Simulation summary

| Crystal | Symmetry | System | Method | Result | lab value |
|---|---|---|---|---|---|
| HfSc₂MgN₄ | #10 | +3% uniaxial strain along [100] | DFT-r2SCAN | mean atomic volume 11 Å^3/atom | - |
| Ag₃AuTi₂ | #99 | - | PBEsol+SOC | magnetization M 0.1 μ_B/atom | - |
| CdMg₃O₄ | #156 | - | DFT-PBEsol | electron band mass 0.32 m_0 | - |
| Al₃PAs₂ | #44 | at 2 GPa | MS2 | calculated minimum direct energy gap 1.890 eV | - |
| Cd5S4Te | R3m | - | M08-SO | calculated minimum direct energy gap 2.160 eV | CdS0.8Te0.2 (alloy, wurtzite, P63mc): optical gap 2.0 eV (film, direct allowed transition, optical transmission) |
| MoZr₂TaP₄ | #25 | - | PBEsol+DMFT | highest long-lived on-site d-electron moment in the paramagnetic (PM) phase 0.092 μ_B; maximum instantaneous local moment of a d shell 1.746 μ_B; quasiparticle mass enhancement 1.018 | - |
| GaRbH | #166 | - | WC | mean atomic volume 24 Å^3/atom | - |
| In2BNAs2 | P3m1 | - | RPA@r2SCAN | enthalpy of formation 0.0 eV atom⁻¹ | - |